Calculated properties

r2SCAN run on non-crystalline InGaZnO4, Zn atom (bonded to 4 O; 2.47 Å from the defect) at interstitial H (charge -1; as H on metal; nearest metals Zn at 1.6 Å, In at 2.0 Å, Zn at 2.5 Å, Zn at 2.5 Å and Ga at 3.0 Å) (remark: such values missed their lab check; a learned potential made the glass; usually not the lowest form at this charge) finished: C_Q(⁶⁷Zn) = 18.5 MHz, EFG asymmetry parameter η = 0.53